DFT results

| Compound | Symmetry | Case | Method | Remark | Result | measured |
|---|---|---|---|---|---|---|
| full-Heusler AlCo$_2$Mn | - | biaxially strained by +1.2% in the (111) plane | r2SCAN+rVV10 | - | net moment 1.05 μB/atom | unstrained AlCo2Mn (Fm-3m): saturation moment per atom = 1 μB |
| Cs2ZnMgI2Br4 | I4/mmm | - | HSE06 | - | calculated band gap 2.33 eV | - |
| SiCO$_2$Cl | C2/m | - | SevenNet-0 (machine-learned potential) | - | lowest optical phonon at the zone centre (negative if imaginary) 39.86 cm⁻¹ | - |
| MnPd2In | Fm-3m | - | PET-OMat-S (machine-learned potential) | - | volume 16.5 Å³/atom | - |
| Al$_2$AgCuC$_2$O$_2$Cl$_8$ | P1 | -1.5% uniaxial strain parallel to [010] | PET-OMat-S+D3(BJ) (machine-learned potential) | - | volume 23.6 Å³/atom | - |
| Ga$_3$PAs$_2$ | I$\bar{4}$m2 | biaxially strained by +1.2% in the (001) plane | r²SCAN | without LO-TO splitting | top optical phonon 349 cm-1 | - |
| Cu3TaSe3Te | R3m | - | PBEsol | - | hole mass (harmonic mean over directions) 0.485 m_e; shear modulus (Hill average) 25.28 GPa; Young's modulus (Hill average) 62.56 GPa; elastic constant C11 69.01 GPa; elastic constant C12 20.28 GPa | - |
| BiKSSe | R3m | - | r²SCAN | - | volume 28.9 Å³/atom | - |
| Ta2CO | P-3m1 | - | OFR2 | - | volume 11.2 Å³/atom | - |
| NiCN2 | R-3m | - | r2SCAN+rVV10 | - | largest spin moment on one atom 1.510 μB | - |
| Au$_2$Ba | P6/mmm | using the BaCu$_2$ cell parameters | PBEsol | without LO-TO splitting | top optical phonon 224 cm-1 | - |
| NaLi2O3 | R32 | - | r²SCAN | - | density 2.329 g/cm³; mean distance to the nearest neighbour 1.802 Å; lattice constant a 5.906 Å; lattice constant c 12.02 Å; mean distance from Li to its 6 nearest neighbours 2.235 Å; mean distance from Na to its 6 nearest neighbours 2.210 Å | - |
| AlInCu$_2$Se$_2$S$_2$ | P1 | - | LDA | doubtful: it includes the strain energy of another functional's geometry | energy of formation -0.61 eV/atom | - |
| Mg2Y2ZnAu3 | I4mm | - | PET-MAD-S 1.6 (machine-learned potential) | - | volume 20.4 Å³/atom | - |
| Ir$_2$CaC$_2$ | Fddd | - | PBEsol | - | bulk modulus 206 GPa | - |
| CaCd5As4 | P-3m1 | on the lattice of CaMg5As4 | LDA | - | density of states within about 0.2 eV of the Fermi level 0.159 states/eV per atom | - |
| TaAgO$_3$ | C2/m | biaxially strained by +1.6% in the (010) plane | HISS | - | calculated band gap 3.90 eV | - |
| Ni$_4$AlCa | F$\bar{4}$3m | - | HSE06 | - | volume 13.5 Å³/atom | - |
| WV2 | Fd-3m | - | HSE06 | - | bulk modulus 262 GPa | - |
| infinite-layer CuSrO$_2$ | P4/mmm | - | r2SCAN+D3(BJ) | - | density of states within about 0.2 eV of the Fermi level 0.172 states/eV per atom; mean Fermi velocity 6.940 10⁵ m/s | - |
| LaBa | Cmmm | - | r2SCAN+D3(BJ) | - | energy of formation 0.22 eV/atom | - |
| Mg$_3$Cd$_2$S$_3$Se$_2$ | R3m | - | LDA | - | energy of formation -1.09 eV/atom | - |
| Ga$_2$Zn$_2$LaBa | P$\bar{3}$m1 | - | HSE06 | - | elastic constant C33 64.75 GPa; elastic constant C44 19.16 GPa; Poisson's ratio (Hill average) 0.226; longitudinal speed of sound in a polycrystal 3.816 km/s; transverse speed of sound in a polycrystal 2.271 km/s; elastic Debye temperature 252.2 K | - |
| TlNa$_2$PSe$_4$ | I$\bar{4}$2m | under 2 GPa | r²SCAN | - | volume 26.3 Å³/atom | - |
| Cu$_2$AlTi | P4/nmm | - | PBEsol | without LO-TO splitting | top optical phonon 315 cm-1 | - |
| SnGe2C | R3m | at 2 GPa | r²SCAN | - | change in volume -2.056 % | - |
| H$_3$OCl | R3m | - | r2SCAN+D3(BJ) | - | energy of formation -0.96 eV/atom | - |
| AgNaF$_2$ | P2$_1$/m | - | evGW@r2SCAN | - | calculated smallest direct gap 4.898 eV | - |
| B4 ZnO | - | - | PBEsol on HSE06 bands + spin-orbit coupling | - | electron mobility at 300 K (mean over directions) 311.4 cm²/(V s); electron mobility at 300 K (in the basal plane) 338.1 cm²/(V s); electron mobility at 300 K (along c) 258.2 cm²/(V s) | electron mobility = 200 cm²/(V s) (wurtzite, bulk), electron mobility = 150 cm²/(V s) (hexagonal, single crystal, 9.3e+16 carriers per cm³, in the basal plane, Hall mobility, hydrothermal, n-type), electron mobility = 170 cm²/(V s) (wurtzite, single crystal, along c, 300 K, Hall mobility) |
| RbKSiF$_2$Cl$_4$ | Cm | - | PBEsol | - | mean electronic relative permittivity 2.479; long-wavelength refractive index (mean over directions) 1.574 | - |
| Ca2OTe | P4/nmm | - | MS-B86bl | - | mean electron mass 0.37 m_e | - |
| VClBr3 | Pmn21 | - | rVV10 | - | energy of formation -1.15 eV/atom | - |